First-principles data

[DFT (r2SCAN)] tetragonal La2Pd4Ge3As (space group No. 99): number of 5d electrons per lanthanum atom in filled states = 2.1, barycentre of the filled part of the La 5d band referenced to the Fermi energy = -2.51 eV, number of 4f electrons per lanthanum atom in filled states = 0.2, barycentre of the filled part of the La 4f band referenced to the Fermi energy = -2.07 eV, number of 4d electrons per palladium atom in filled states = 9.2, barycentre of the filled part of the Pd 4d band referenced to the Fermi energy = -3.34 eV
[DFT (r2SCAN)] ScRu6Al5 (space group Immm): number of 3d electrons per scandium atom in filled states = 1.8, barycentre of the filled part of the Sc 3d band referenced to the Fermi energy = -2.20 eV, number of 4d electrons per ruthenium atom in filled states = 7.6, barycentre of the filled part of the Ru 4d band referenced to the Fermi energy = -2.01 eV, number of 3p electrons per aluminum atom in filled states = 2.0, barycentre of the filled part of the Al 3p band referenced to the Fermi energy = -3.37 eV
[DFT (r2SCAN)] BaCuSn2 (space group Cmmm): number of 5p electrons per barium atom in filled states = 6.0, barycentre of the filled part of the Ba 5p band referenced to the Fermi energy = -13.51 eV, number of 3d electrons per copper atom in filled states = 9.8, barycentre of the filled part of the Cu 3d band referenced to the Fermi energy = -2.99 eV, number of 5s electrons per tin atom in filled states = 1.6, barycentre of the filled part of the Sn 5s band referenced to the Fermi energy = -7.16 eV
[r2SCAN+rVV10] orthorhombic CsHgScSe3 (space group No. 63): number of 5p electrons per cesium atom in filled states = 6.0, DOS-weighted average of E − E_VBM over occupied Cs 5p states = -8.53 eV, number of 5d electrons per mercury atom in filled states = 9.9, DOS-weighted average of E − E_VBM over occupied Hg 5d states = -6.99 eV, number of 3d electrons per scandium atom in filled states = 1.6, number of 4p electrons per selenium atom in filled states = 4.9
[DFT (r2SCAN)] Sr3Pd2Zn (space group Pnma): number of 4d electrons per palladium atom in filled states = 9.7, barycentre of the filled part of the Pd 4d band referenced to the Fermi energy = -2.76 eV, number of 3d electrons per zinc atom in filled states = 10, barycentre of the filled part of the Zn 3d band referenced to the Fermi energy = -7.43 eV
[r2SCAN+rVV10] triclinic C11H18N4O5SZn (space group No. 2): number of 2p electrons per carbon atom in filled states = 2.8, DOS-weighted average of E − E_VBM over occupied C 2p states = -4.43 eV, number of 2p electrons per oxygen atom in filled states = 5.0, DOS-weighted average of E − E_VBM over occupied O 2p states = -3.61 eV, number of 3p electrons per sulfur atom in filled states = 1.2, DOS-weighted average of E − E_VBM over occupied S 3p states = -6.66 eV
[r2SCAN+rVV10] monoclinic C12H16Br2CuN8 (space group No. 15): number of 3d electrons per copper atom in filled states = 9.3, DOS-weighted average of E − E_VBM over occupied Cu 3d states = -2.32 eV, number of 2p electrons per carbon atom in filled states = 2.7, DOS-weighted average of E − E_VBM over occupied C 2p states = -5.27 eV, number of 2p electrons per nitrogen atom in filled states = 3.6, DOS-weighted average of E − E_VBM over occupied N 2p states = -5.78 eV
[DFT (r2SCAN)] monoclinic Ag4Au3 (space group No. 12): number of 4d electrons per silver atom in filled states = 9.9, barycentre of the filled part of the Ag 4d band referenced to the Fermi energy = -4.60 eV, number of 5d electrons per gold atom in filled states = 9.8, barycentre of the filled part of the Au 5d band referenced to the Fermi energy = -4.24 eV
[DFT (r2SCAN)] rhombohedral SrCa2V2O8 (space group No. 148): number of 3d electrons per vanadium atom in filled states = 3.0, DOS-weighted average of E − E_VBM over occupied V 3d states = -2.84 eV, number of 2p electrons per oxygen atom in filled states = 5.0, DOS-weighted average of E − E_VBM over occupied O 2p states = -1.75 eV
[DFT (r2SCAN)] tetragonal CeAg2Si2 (space group No. 139): number of 3p electrons per silicon atom in filled states = 3.1, barycentre of the filled part of the Si 3p band referenced to the Fermi energy = -3.31 eV
[DFT (r2SCAN)] tetragonal HfNbIr2 (space group No. 123): number of 5d electrons per hafnium atom in filled states = 3.0, barycentre of the filled part of the Hf 5d band referenced to the Fermi energy = -3.42 eV, number of 4d electrons per niobium atom in filled states = 4.2, barycentre of the filled part of the Nb 4d band referenced to the Fermi energy = -2.79 eV, number of 5d electrons per iridium atom in filled states = 7.9, barycentre of the filled part of the Ir 5d band referenced to the Fermi energy = -3.40 eV
[DFT (r2SCAN)] tetragonal TiMnCo2Ir2Ga2 (space group No. 115): number of 3d electrons per titanium atom in filled states = 2.9, barycentre of the filled part of the Ti 3d band referenced to the Fermi energy = -2.73 eV, number of 3d electrons per manganese atom in filled states = 5.6, barycentre of the filled part of the Mn 3d band referenced to the Fermi energy = -2.54 eV, number of 3d electrons per cobalt atom in filled states = 7.9, barycentre of the filled part of the Co 3d band referenced to the Fermi energy = -1.89 eV
[DFT (r2SCAN)] tetragonal MnRhIr2 (space group No. 119): number of 3d electrons per manganese atom in filled states = 5.5, barycentre of the filled part of the Mn 3d band referenced to the Fermi energy = -3.01 eV, number of 4d electrons per rhodium atom in filled states = 8.2, barycentre of the filled part of the Rh 4d band referenced to the Fermi energy = -3.16 eV, number of 5d electrons per iridium atom in filled states = 7.9, barycentre of the filled part of the Ir 5d band referenced to the Fermi energy = -3.54 eV
[r2SCAN+U] olivine LiFePO4: number of 3d electrons per iron atom in filled states = 6.2, DOS-weighted average of E − E_VBM over occupied Fe 3d states = -3.20 eV, number of 3p electrons per phosphorus atom in filled states = 1.1, DOS-weighted average of E − E_VBM over occupied P 3p states = -6.90 eV, number of 2p electrons per oxygen atom in filled states = 5.1, DOS-weighted average of E − E_VBM over occupied O 2p states = -4.66 eV
[DFT (r2SCAN)] CaRu4Si2 (space group Cmmm): number of 4d electrons per ruthenium atom in filled states = 7.3, barycentre of the filled part of the Ru 4d band referenced to the Fermi energy = -3.24 eV, number of 3p electrons per silicon atom in filled states = 3.0, barycentre of the filled part of the Si 3p band referenced to the Fermi energy = -3.60 eV
[DFT (r2SCAN)] La3RuN (space group Pnma): number of 2p electrons per nitrogen atom in filled states = 3.9, barycentre of the filled part of the N 2p band referenced to the Fermi energy = -2.70 eV
[r2SCAN+rVV10] monoclinic C12H16INO2S (space group No. 4): number of 2p electrons per nitrogen atom in filled states = 3.6, DOS-weighted average of E − E_VBM over occupied N 2p states = -4.01 eV, number of 3p electrons per sulfur atom in filled states = 1.5, DOS-weighted average of E − E_VBM over occupied S 3p states = -6.95 eV, number of 5p electrons per iodine atom in filled states = 5.0, DOS-weighted average of E − E_VBM over occupied I 5p states = -0.81 eV
[DFT (r2SCAN)] MnPdPtO6 (space group P-31c): number of 3d electrons per manganese atom in filled states = 4.9, DOS-weighted average of E − E_VBM over occupied Mn 3d states = -3.72 eV, number of 4d electrons per palladium atom in filled states = 7.9, DOS-weighted average of E − E_VBM over occupied Pd 4d states = -4.35 eV, number of 5d electrons per platinum atom in filled states = 7.5, DOS-weighted average of E − E_VBM over occupied Pt 5d states = -4.25 eV
[DFT (r2SCAN)] monoclinic Y4PtPS2 (space group No. 10): number of 3p electrons per sulfur atom in filled states = 4.7, barycentre of the filled part of the S 3p band referenced to the Fermi energy = -4.89 eV
[DFT (r2SCAN)] tetragonal La18Co28In3 (space group No. 139): number of 5s electrons per indium atom in filled states = 1.2, barycentre of the filled part of the In 5s band referenced to the Fermi energy = -5.15 eV, number of 5p electrons per indium atom in filled states = 2.1, barycentre of the filled part of the In 5p band referenced to the Fermi energy = -1.40 eV
[r2SCAN+rVV10] triclinic C16H14N2O10 (space group No. 2): number of 2p electrons per nitrogen atom in filled states = 3.1, DOS-weighted average of E − E_VBM over occupied N 2p states = -4.06 eV
[DFT (r2SCAN)] orthorhombic RhPt6Ge (space group No. 69): number of 4d electrons per rhodium atom in filled states = 8.3, barycentre of the filled part of the Rh 4d band referenced to the Fermi energy = -2.58 eV, number of 5d electrons per platinum atom in filled states = 8.9, barycentre of the filled part of the Pt 5d band referenced to the Fermi energy = -3.46 eV, number of 4s electrons per germanium atom in filled states = 1.5, barycentre of the filled part of the Ge 4s band referenced to the Fermi energy = -9.34 eV
[r2SCAN+rVV10] orthorhombic RbCuPuS3 (space group No. 63): number of 4p electrons per rubidium atom in filled states = 6.0, DOS-weighted average of E − E_VBM over occupied Rb 4p states = -10.79 eV, number of 3d electrons per copper atom in filled states = 9.6, DOS-weighted average of E − E_VBM over occupied Cu 3d states = -2.21 eV, number of 6d electrons per plutonium atom in filled states = 2.5, number of 5f electrons per plutonium atom in filled states = 5.1
[DFT (r2SCAN)] tetragonal NiRhIn2 (space group No. 123): number of 5p electrons per indium atom in filled states = 2.2, barycentre of the filled part of the In 5p band referenced to the Fermi energy = -4.16 eV
[r2SCAN+rVV10] monoclinic C12H8N2O6S (space group No. 4): number of 2p electrons per nitrogen atom in filled states = 1.8, DOS-weighted average of E − E_VBM over occupied N 2p states = -7.54 eV, number of 3p electrons per sulfur atom in filled states = 1.7, DOS-weighted average of E − E_VBM over occupied S 3p states = -6.68 eV
[r2SCAN+rVV10] monoclinic SnCl4·3H2O (space group No. 14): number of 1s electrons per hydrogen atom in filled states = 0.4, DOS-weighted average of E − E_VBM over occupied H 1s states = -6.94 eV, number of 3p electrons per chlorine atom in filled states = 5.4, DOS-weighted average of E − E_VBM over occupied Cl 3p states = -0.96 eV
[r2SCAN+rVV10] orthorhombic AgSbS (space group No. 62): number of 3p electrons per sulfur atom in filled states = 4.8, DOS-weighted average of E − E_VBM over occupied S 3p states = -3.80 eV
[DFT (r2SCAN)] monoclinic Cu2HgGeSe2S2 (space group No. 5): number of 3d electrons per copper atom in filled states = 9.8, DOS-weighted average of E − E_VBM over occupied Cu 3d states = -1.95 eV, number of 5d electrons per mercury atom in filled states = 10, DOS-weighted average of E − E_VBM over occupied Hg 5d states = -7.34 eV, number of 4s electrons per germanium atom in filled states = 1.3, DOS-weighted average of E − E_VBM over occupied Ge 4s states = -10.47 eV
[r2SCAN+rVV10] C15H9NO4S (space group P-1): number of 2p electrons per carbon atom in filled states = 2.6, DOS-weighted average of E − E_VBM over occupied C 2p states = -5.15 eV, number of 1s electrons per hydrogen atom in filled states = 0.6, DOS-weighted average of E − E_VBM over occupied H 1s states = -6.26 eV, number of 2p electrons per oxygen atom in filled states = 4.6, DOS-weighted average of E − E_VBM over occupied O 2p states = -4.10 eV
[DFT (r2SCAN)] orthorhombic Zr2TiRh5 (space group No. 55): number of 4d electrons per zirconium atom in filled states = 2.9, barycentre of the filled part of the Zr 4d band referenced to the Fermi energy = -3.08 eV, number of 3d electrons per titanium atom in filled states = 2.6, barycentre of the filled part of the Ti 3d band referenced to the Fermi energy = -2.68 eV, number of 4d electrons per rhodium atom in filled states = 8.3, barycentre of the filled part of the Rh 4d band referenced to the Fermi energy = -2.81 eV
[r2SCAN+rVV10] triclinic C18H16MnN5O4 (space group No. 2): number of 3d electrons per manganese atom in filled states = 5.0, DOS-weighted average of E − E_VBM over occupied Mn 3d states = -3.24 eV, number of 2p electrons per carbon atom in filled states = 2.7, DOS-weighted average of E − E_VBM over occupied C 2p states = -5.80 eV, number of 2p electrons per oxygen atom in filled states = 4.4, DOS-weighted average of E − E_VBM over occupied O 2p states = -5.13 eV
[DFT (r2SCAN)] orthorhombic Ni6Cu5Si (space group No. 65): number of 3d electrons per nickel atom in filled states = 9.0, barycentre of the filled part of the Ni 3d band referenced to the Fermi energy = -1.78 eV, number of 3d electrons per copper atom in filled states = 9.7, barycentre of the filled part of the Cu 3d band referenced to the Fermi energy = -2.90 eV, number of 3p electrons per silicon atom in filled states = 3.1, barycentre of the filled part of the Si 3p band referenced to the Fermi energy = -5.00 eV